Computed values

## La₄Sb₂PSe (P2/m)
r²SCAN+rVV10 results
N(E_F): 0.29 per eV per atom